crystal & case & theory & remark & interatomic distance between the reacting hydrogen and oxygen atoms at the transition state [angstrom] & interatomic distance between the reacting carbon and oxygen atoms at the transition state [angstrom] & interatomic distance between the reacting carbon and hydrogen atoms at the transition state [angstrom] \\
\hline
methylated amorphous SiO2 (a model of SiOCH), with 2.8 Si-CH3 and 1.4 OH per nm² & reaction [C6H14Si]H* + RuO4 → [C6H14Si]ORuO2(OH)* at a full inhibitor layer of butyl(dimethylamino)dimethylsilane (bound by SiMe2(nBu)(NMe2) + H* → SiC6H15* + C2H7N; 0.7 per nm²), 1.45 nm² cell & r2SCAN+rVV10 & one patch of a glass that a learned potential made; the slab may have a lower form & 1.15 & 2.62 & 1.43 \\